DFT results

r2SCAN+rVV10 predicts that the reaction O-H* + AlHMe2 → O-AlMe2* + H2 (first ligand exchange) on hydroxylated α-Al2O3(0001) with 15.3 bridging OH per nm² (simulation cell of area 1.37 nm²) (remark: other bonds change too) has a length of the new Al-O bond in the product of 1.77 Å.

r2SCAN+rVV10 gives the reaction O-H* + AlMeCl2 → O-AlCl2* + CH4 (first ligand exchange) on hydroxylated monoclinic HfO2(-111), with 2.3 terminal OH and 2.3 bridging OH per nm² (1.31 nm² cell) a length of the new Al-O bond in the product of 1.79 Å.